Calculated properties

Compound  Symmetry  Case  Theory  Remark  Result
iridium  Fm-3m  ledge along [1-10] on the (110)-oriented surface, no reconstruction, monolayer-high, from the (3 3 -1) vicinal surface with 5.8 Å wide terraces  LDA on rescaled PBEsol geometries  the same calculation in r2SCAN+rVV10 missed its lab check; not converged with the slab's thickness or the k-mesh; the unreconstructed terrace may be unstable against steps  energy to form one repeat length of step edge -96 meV; step energy per unit length -35.3 meV/Å
Pt  Fm-3m  open step along [11-2] on the (111) surface, unreconstructed, one layer high, from the vicinal (465) surface with terraces 13.8 Å wide  LDA on rescaled PBEsol geometries  the same calculation in r2SCAN+rVV10 missed its lab check  energy to form one repeat length of step edge 756 meV; step energy per unit length 158.2 meV/Å
titanium nitride  Fm-3m  close-packed A-type step (square microfacet) on the Ti-terminated (111) surface, step one layer high on vicinal (113) (terraces 4.3 Å), unreconstructed, termination second lowest in PBEsol energy at midway chemical potentials, lowest-coordinated atom Ti with 3 neighbours, 0.33 more N atoms per period than bulk and terraces  RPBE on rescaled PBEsol geometries  the same calculation in r2SCAN+rVV10 missed its lab check; the unreconstructed terrace may be unstable against steps  step formation energy per period at chemical potentials midway between the elemental limits -432 meV; step formation energy β per unit length (chemical potentials halfway between the elemental limits) -142.7 meV/Å; formation energy per step period at the chemical potential of elemental titanium 80 meV; formation energy per step period at the chemical potential of elemental nitrogen -943 meV
rhodium  Fm-3m  ledge along [1-12] on the (110)-oriented surface, no reconstruction, monolayer-high, from the (11 9 -1) vicinal surface with 10.9 Å wide terraces  DFT (PBEsol)  the same calculation in r2SCAN+rVV10 missed its lab check  energy to form one repeat length of step edge 291 meV; step energy per unit length 63.0 meV/Å
nickel disilicide  -  open step edge parallel to [11-2] between (111) terraces, CaF2-type, no reconstruction, vicinal (597) with 13.3 Å wide terraces ending in a complete Si-Ni-Si trilayer, step one trilayer high, 2nd-lowest-energy edge (PBEsol, mid-range μ), minimum edge CN = 5 on Si, +1 Si per period vs. bulk plus terraces  DFT (PBEsol)  the same calculation in r2SCAN+rVV10 missed its lab check  step formation energy per period at chemical potentials midway between the elemental limits 1174 meV; step formation energy β per unit length (chemical potentials halfway between the elemental limits) 177.9 meV/Å; formation energy per step period at the chemical potential of elemental nickel 1513 meV; formation energy per step period at the chemical potential of elemental silicon 836 meV
cobalt  Fm-3m  close-packed step with a triangular microfacet (type B) between (111) terraces, no reconstruction, monolayer-high, from the (775) vicinal surface with 13.4 Å wide terraces  r2SCAN+rVV10 on rescaled PBEsol geometries  this method missed its lab check  energy to form one repeat length of step edge 441 meV; step energy per unit length 178.1 meV/Å
Ni  Fm-3m  step along [010] on the (100) surface, unreconstructed, one layer high, from the vicinal (701) surface with terraces 12.1 Å wide  LDA on rescaled PBEsol geometries  the same calculation in r2SCAN+rVV10 missed its lab check  energy to form one repeat length of step edge 424 meV; step energy per unit length 123.9 meV/Å